Simulation summary

| crystal | space group | system | theory | result |
|---|---|---|---|---|
| strontium dioxide | I4/mmm | - | r²SCAN+rVV10 | modulus of rigidity (G) 52 GPa; modulus of elasticity in tension 130 GPa |
| TiSrTeO₆ | P312 | - | HSE06 | atomic volume 13.9 Å3/atom |
| samarium iridium antimonide (SmIrSb) | Pnma | - | r²SCAN+rVV10, with independent particles | thin-film extinction coefficient (k) at λ = 193 nm 2.04; 193 nm refractive index (RI) of the film 2.14; thickness for OD 3 at 193 nm 51 nm |
| indium dichloride | Pnna | - | HSE06 | computed band gap 4.13 eV |
| Y-Cu-In compound YCu₄In | F4̄3m | - | Meep, on r²SCAN | dense-line contrast of the mask 92.4 %; mask-induced best-focus difference between two pitches 14.0 nm |
| Li-Ir-Ga compound Li₂IrGa | F4̄3m | (1 1 1) surface | r2SCAN | γ_surf 0.95 J/m² |
| Ag2HgSiSe4 | I-42m | - | an optimally tuned hybrid (PBE-based) | tuned short-range exact-exchange admixture 30.7 %; spread of the Wannier function used for tuning 2.36 Å² |
| strontium platinum oxide (Sr₄PtO₆) | R3̄c | - | r2SCAN | lattice thermal conductivity along the a axis at room temperature from the Boltzmann transport equation with r2SCAN 3.44 W/mK; κ_lat,b (300 K, BTE, r2SCAN) 3.44 W/mK; lattice thermal conductivity along [001] at room temperature obtained by solving the BTE with r2SCAN force constants 4.20 W/mK; thermal-conductivity-weighted median phonon mean free path at room temperature from r2SCAN BTE calculations 22.3 nm; lattice contribution to the thermal conductivity at room temperature (directional average, single isotope per element, r2SCAN + BTE) 3.70 W/mK; τ_4ph⁻¹/τ_tot⁻¹ for heat-carrying modes (r2SCAN-BTE, T = 300 K) 5.3 % |